| formula | symmetry | functional | result |
|---|---|---|---|
| AlF3 | Pm-3m, No. 221 | r2SCAN meta-GGA | powder d_eff 0.00 pm/V; largest nonlinear optical coefficient d with fundamental and second harmonic polarised in the same direction 0.00 pm/V |
| ZnBeS2 | Pmn21, No. 31 | r2SCAN meta-GGA | powder d_eff 4.76 pm/V; largest nonlinear optical coefficient d with fundamental and second harmonic polarised in the same direction 6.91 pm/V; Miller's delta 0.064 pm/V |
| BaGeO3 | P212121 | r2SCAN meta-GGA | powder d_eff 0.30 pm/V; largest nonlinear optical coefficient d with fundamental and second harmonic polarised in the same direction 0.41 pm/V; Miller's delta 0.033 pm/V |
| InAl4Sb5 | Imm2 | r2SCAN meta-GGA | powder d_eff 73.7 pm/V; largest nonlinear optical coefficient d with fundamental and second harmonic polarised in the same direction 104 pm/V; Miller's delta 0.078 pm/V |
| SiSe2 | I-42d, No. 122 | r2SCAN meta-GGA | powder d_eff 19.9 pm/V; largest nonlinear optical coefficient d with fundamental and second harmonic polarised in the same direction 27.2 pm/V; Miller's delta 0.162 pm/V |
| Cu2SiO3 | Imm2 | r2SCAN meta-GGA | powder d_eff 7.03 pm/V; largest nonlinear optical coefficient d with fundamental and second harmonic polarised in the same direction 11.0 pm/V; Miller's delta 0.146 pm/V |
| CdC2O4·3H2O | P-1, No. 2 | r2SCAN+rVV10 | powder d_eff 0.00 pm/V; largest nonlinear optical coefficient d with fundamental and second harmonic polarised in the same direction 0.00 pm/V |
| La3AgSnS7 | P63, No. 173 | r2SCAN meta-GGA | powder d_eff 5.87 pm/V; largest nonlinear optical coefficient d with fundamental and second harmonic polarised in the same direction 6.60 pm/V; Miller's delta 0.030 pm/V |
| Li4Be3(PO4)3Br | P-43n | r2SCAN meta-GGA | powder d_eff 0.44 pm/V; largest nonlinear optical coefficient d with fundamental and second harmonic polarised in the same direction 0.60 pm/V; n 1.572; Miller's delta 0.137 pm/V |
| Cu3PSe2S2 | Pmn21, No. 31 | r2SCAN meta-GGA | powder d_eff 46.6 pm/V; largest nonlinear optical coefficient d with fundamental and second harmonic polarised in the same direction 112 pm/V; Miller's delta 0.060 pm/V |
| α-AgSbS2 | C2/c | r2SCAN meta-GGA | powder d_eff 0.00 pm/V; largest nonlinear optical coefficient d with fundamental and second harmonic polarised in the same direction 0.00 pm/V |
| BaP | P-62m, No. 189 | r2SCAN meta-GGA | powder d_eff 0.49 pm/V; largest nonlinear optical coefficient d with fundamental and second harmonic polarised in the same direction 0.71 pm/V; Miller's delta 0.002 pm/V |
| SbP3O9 | Cc, No. 9 | r2SCAN meta-GGA | powder d_eff 0.83 pm/V; largest nonlinear optical coefficient d with fundamental and second harmonic polarised in the same direction 1.96 pm/V; Miller's delta 0.165 pm/V |
| NaLa(CO3)2 | Pmc21, No. 26 | r2SCAN meta-GGA | powder d_eff 1.60 pm/V; largest nonlinear optical coefficient d with fundamental and second harmonic polarised in the same direction 2.48 pm/V; Miller's delta 0.229 pm/V |
| cubic Na3SbSe4 | - | r2SCAN meta-GGA | powder d_eff 28.0 pm/V; largest nonlinear optical coefficient d with fundamental and second harmonic polarised in the same direction 38.3 pm/V; n 2.334; Miller's delta 0.318 pm/V |
| gamma-Bi2WO6 | - | r2SCAN meta-GGA | powder d_eff 7.08 pm/V; largest nonlinear optical coefficient d with fundamental and second harmonic polarised in the same direction 9.60 pm/V; Miller's delta 0.069 pm/V |
| Mg2B24C | P-4n2, No. 118 | r2SCAN meta-GGA | powder d_eff 4.56 pm/V; largest nonlinear optical coefficient d with fundamental and second harmonic polarised in the same direction 6.23 pm/V; Miller's delta 0.014 pm/V |
| AgAlTeSe | I212121, No. 24 | r2SCAN meta-GGA | powder d_eff 18.0 pm/V; largest nonlinear optical coefficient d with fundamental and second harmonic polarised in the same direction 24.6 pm/V; Miller's delta 0.088 pm/V |
| ZrTa(PO4)3 | R3c, No. 161 | r2SCAN meta-GGA | powder d_eff 0.57 pm/V; largest nonlinear optical coefficient d with fundamental and second harmonic polarised in the same direction 1.04 pm/V; Miller's delta 0.074 pm/V |
| Ca(AsF6)2 | I-42d, No. 122 | r2SCAN meta-GGA | powder d_eff 0.01 pm/V; largest nonlinear optical coefficient d with fundamental and second harmonic polarised in the same direction 0.01 pm/V; Miller's delta 0.016 pm/V |
| Lu3Y13O24 | P1, No. 1 | r2SCAN meta-GGA | powder d_eff 0.06 pm/V; largest nonlinear optical coefficient d with fundamental and second harmonic polarised in the same direction 0.09 pm/V; Miller's delta 0.003 pm/V |
| BaSrZrS4 | I4mm | r2SCAN meta-GGA | powder d_eff 2.42 pm/V; largest nonlinear optical coefficient d with fundamental and second harmonic polarised in the same direction 5.85 pm/V; Miller's delta 0.015 pm/V |
| Ta2O5 | Cm, No. 8 | r2SCAN meta-GGA | powder d_eff 1.80 pm/V; largest nonlinear optical coefficient d with fundamental and second harmonic polarised in the same direction 2.75 pm/V; Miller's delta 0.032 pm/V |
| ZrSe2 | P63mc, No. 186 | r2SCAN meta-GGA | powder d_eff 12.1 pm/V; largest nonlinear optical coefficient d with fundamental and second harmonic polarised in the same direction 29.6 pm/V; Miller's delta 0.016 pm/V |
| K4ZnBi2 | C2221, No. 20 | r2SCAN meta-GGA | powder d_eff 9.70 pm/V; largest nonlinear optical coefficient d with fundamental and second harmonic polarised in the same direction 13.3 pm/V; Miller's delta 0.060 pm/V |
| ordered CdTe0.25Se0.75 | Pmm2, No. 25 | r2SCAN meta-GGA | powder d_eff 35.3 pm/V; largest nonlinear optical coefficient d with fundamental and second harmonic polarised in the same direction 48.5 pm/V; Miller's delta 0.176 pm/V |
| ZnBeTe2 | Pmc21, No. 26 | r2SCAN meta-GGA | powder d_eff 15.1 pm/V; largest nonlinear optical coefficient d with fundamental and second harmonic polarised in the same direction 33.7 pm/V; Miller's delta 0.061 pm/V |
| C2H3InO5 | I-42d, No. 122 | r2SCAN meta-GGA | powder d_eff 0.09 pm/V; largest nonlinear optical coefficient d with fundamental and second harmonic polarised in the same direction 0.12 pm/V; Miller's delta 0.020 pm/V |
| BaMg2Ga2N4 | Cm, No. 8 | r2SCAN meta-GGA | powder d_eff 7.85 pm/V; largest nonlinear optical coefficient d with fundamental and second harmonic polarised in the same direction 15.1 pm/V; Miller's delta 0.071 pm/V |
| Ba3SrZn2W2O12 | R3m, No. 160 | r2SCAN meta-GGA | powder d_eff 0.17 pm/V; largest nonlinear optical coefficient d with fundamental and second harmonic polarised in the same direction 0.25 pm/V; Miller's delta 0.004 pm/V |
| C3H8ON2 | Fdd2, No. 43 | r2SCAN meta-GGA | powder d_eff 1.18 pm/V; largest nonlinear optical coefficient d with fundamental and second harmonic polarised in the same direction 1.56 pm/V; Miller's delta 0.477 pm/V |
| Ga3AlP4 | P-43m | r2SCAN meta-GGA | powder d_eff 29.3 pm/V; largest nonlinear optical coefficient d with fundamental and second harmonic polarised in the same direction 40.1 pm/V; n 2.973; Miller's delta 0.061 pm/V |